Simulation summary

Crystal & Space group & Theory & Remark & Result \\
\hline
cubic RbCl(110)/tetragonal CuInSe₂(110) stack & - & r2SCAN+rVV10 with HSE06 band edges & - & valence band discontinuity ΔEv (positive if higher in RbCl) -3.38 eV; conduction band discontinuity ΔEc (positive if higher in RbCl) 2.17 eV \\
orthorhombic CaAg(010) on a cubic Mg₂Ge(111) substrate & - & r2SCAN+rVV10 & this method failed a lab check: work of separation & interfacial work of separation 1.09 J/m² \\
P63/mmc Ti3SiC2(0001) on F-43m BAs(110) & - & r2SCAN+rVV10 with HSE06 band edges & this method failed a lab check: a barrier's change between two metals on one substrate & φBn 1.17 eV; φBp 0.589 eV \\
Im-3m Ta(110) on I-43d Bi4Si3O12(110) & - & r2SCAN+rVV10 with HSE06 band edges & this method failed a lab check: a barrier's change between two metals on one substrate & φBn 1.50 eV; φBp 3.34 eV \\
TiNb₂C₂ & C2/c, no. 15 & r²SCAN & - & shear modulus of elasticity 100 GPa; tensile modulus 258 GPa \\
rhombohedral KTbS₂(10-14) on a trigonal SiO₂(10-10) substrate & - & r2SCAN+rVV10 & - & d_min (film–substrate) 2.10 angstrom; interface dipole (ID) -1.77 eV \\
hexagonal Zr₅Si₃(0001) deposited on tetragonal Zn₃P₂(101) & - & r2SCAN+rVV10 with HSE06 band edges & this method failed a lab check: a barrier's change between two metals on one substrate & φBn 0.297 eV; φBp 0.874 eV \\
NiCuAl & Cmcm & r²SCAN & - & atomic volume 11.7 Å3/atom \\
γ-Mg₂GeO₄(110)/cubic SrZrO₃(110) stack & - & r2SCAN+rVV10 with HSE06 band edges & - & valence band discontinuity ΔEv (positive if higher in Mg₂GeO₄) -0.583 eV; conduction band discontinuity ΔEc (positive if higher in Mg₂GeO₄) -0.182 eV \\
2D heterostructure WSe₂/BiITe & - & HSE06 with r2SCAN's spin-orbit shift & - & calculated bandgap of BiITe 1.17 eV; calculated bandgap of WSe₂ 1.72 eV \\
ZnTe(110) with an Er overlayer & - & r²SCAN & - & interfacial energy -1.76 J/m² \\
orthorhombic GeAsSe(001)/matlockite-type BaHCl(001) stack & - & r2SCAN+rVV10 with HSE06 band edges & - & valence band discontinuity ΔEv (positive if higher in GeAsSe) 0.330 eV; conduction band discontinuity ΔEc (positive if higher in GeAsSe) -1.83 eV \\
Ag alloyed with Bi (T = 400 K) & - & r²SCAN & - & Gibbs energy of GB segregation -0.404 eV; ΔE_seg (deepest site) -0.623 eV; change in crystal volume due to one solute atom 12.8 Å^3 \\
orthorhombic PtO₂(010) on an orthorhombic Zn₂SnO₄(100) [spinel (110)] substrate & - & r2SCAN+rVV10 & - & interfacial work of separation 1.98 J/m²; d_min (film–substrate) 1.98 angstrom; interface dipole (ID) 1.03 eV \\
bilayer VS₂Cl₂ & - & r2SCAN+rVV10 & - & normal traction–separation stiffness 46.4 GPa/nm; interlayer sliding stiffness 10.3 GPa/nm; interlayer gap d_gap (nucleus to nucleus) 2.35 angstrom \\
2D heterostructure CdI₂/PtTe₂ & - & r2SCAN+rVV10 & - & interlayer adhesion energy 11.6 meV/Å²; interface spacing 3.82 angstrom; interfacial dipole shift -0.114 eV \\
GaN covered by amorphous Al₀.₅La₀.₅O₀.₉₁N₀.₃₉ & - & r2SCAN with hybrid band edges & a learned potential made the glass & valence-band offset ΔEv (hole barrier) -0.426 eV \\
rhombohedral MoS₂(0001)/tetragonal SnO₂(100) stack, lattice match 2 & - & r2SCAN+rVV10 with HSE06 band edges & - & valence band discontinuity ΔEv (positive if higher in MoS₂) 3.02 eV; conduction band discontinuity ΔEc (positive if higher in MoS₂) 1.58 eV \\
P-3m1 Ni2In3(0001) on I4/mmm Gd2BiO2(103) & - & r2SCAN+rVV10 & - & interfacial work of separation 1.16 J/m²; d_min (film–substrate) 2.19 angstrom; contact potential 0.592 eV \\
rock-salt NiO(100)/monoclinic Ga₂O₃(100) stack & - & r2SCAN+rVV10 with HSE06 band edges & - & valence band discontinuity ΔEv (positive if higher in NiO) 1.66 eV; conduction band discontinuity ΔEc (positive if higher in NiO) 2.12 eV \\
cubic CaO(100) on a cubic antiperovskite Ca₃PN(110) substrate, lattice match 2 & - & r2SCAN+rVV10 & - & interfacial work of separation 0.626 J/m²; d_min (film–substrate) 2.30 angstrom; interface dipole (ID) -0.449 eV \\
Ag(001)/WO₃(001) interface & - & r2SCAN+rVV10 & this method failed a lab check: a work of adhesion's change between two substrates & interfacial work of separation 0.770 J/m²; adhesion work (no more than twice the surface energy of the metal) 0.767 J/m²; contact angle (CA) 114 degrees \\
bilayer GaS & - & r2SCAN+rVV10 & - & normal traction–separation stiffness 47.2 GPa/nm; interlayer sliding stiffness 12.9 GPa/nm; interlayer gap d_gap (nucleus to nucleus) 3.22 angstrom \\
Co–amorphous HfO₂ interface & - & r2SCAN with HSE06 band edges & a learned potential made the glass; doubtful & φBp 3.58 eV \\
rutile-type RuO₂(100) deposited on cubic SrN₂O₆(110) & - & r2SCAN+rVV10 with HSE06 band edges & this method failed a lab check: a barrier's change between two metals on one substrate & φBn 1.86 eV; φBp 3.92 eV \\
cubic SiC₂N₄(100)/tetragonal Ca₄Sb₂O(001) stack & - & r2SCAN+rVV10 with HSE06 band edges & - & valence band discontinuity ΔEv (positive if higher in SiC₂N₄) -4.32 eV; conduction band discontinuity ΔEc (positive if higher in SiC₂N₄) -0.125 eV \\
body-centered cubic Nb(110) deposited on orthorhombic LaScO₃(100) & - & r2SCAN+rVV10 with HSE06 band edges & this method failed a lab check: a barrier's change between two metals on one substrate & φBn 1.28 eV; φBp 4.56 eV \\
tetragonal InGaSb₂(100) [zincblende (110)] on a rhombohedral InF₃(01-12) substrate & - & r2SCAN+rVV10 & - & interfacial work of separation 0.843 J/m²; d_min (film–substrate) 1.91 angstrom; interface dipole (ID) -0.917 eV \\
face-centered cubic Pt(111) on a tetragonal Sr₄P₂O(001) substrate, lattice match 3 & - & r2SCAN+rVV10 & - & d_min (film–substrate) 2.35 angstrom; interface dipole (ID) 3.25 eV \\
HoPd5Al2 & I4/mmm & r²SCAN & - & bulk modulus B 152 GPa \\
rhombohedral RbSmO₂(0001) on a half-Heusler LiAlSi(100) substrate & - & r2SCAN+rVV10 & - & interfacial work of separation 0.336 J/m²; d_min (film–substrate) 3.68 angstrom; interface dipole (ID) -3.19 eV \\
β-Ga1.75In0.25O3–β-In0.25Al0.75GaO3 heterointerface (substrate: β-Ga1.75In0.25O3(001)) & - & a dielectric-dependent hybrid with spin–orbit coupling & this method failed a lab check: barrier for holes & valence band discontinuity ΔEv (positive if higher in β-Ga1.75In0.25O3) 0.0213 eV \\